Calculated properties

r²SCAN+rVV10 on rescaled rev-vdW-DF2 geometries gives diffusion of N toward the bulk at the stepped Ir(211) surface (1.4 N nm⁻², initial state: lowest-energy site ≤ 2.15 Å deep, final state: lowest-energy site 2.15–4.3 Å deep) an Ea (overall, without ZPE) of 2.93 eV.